{"formula": "lithium metatantalate (LiTaO3)", "sg": "Pnma, No. 62", "xc": "PBE", "energy relative to the R3c structure [meV/atom]": 108.4}
{"formula": "LiNbO3", "sg": "P4/mbm", "xc": "RPBE", "energy relative to the R3c structure [meV/atom]": 104.5}
{"formula": "cubic perovskite BiAlO3", "xc": "r²SCAN", "remark": "doubtful: it includes the strain energy of another functional's geometry", "energy relative to the R3c structure [meV/atom]": 65.52}